Calculated properties

| formula | symmetry | method | average volume per atom [Å^3/atom] |
|---|---|---|---|
| Ca4BiO(PO4)3 | P21/m | r2SCAN | 12.7 |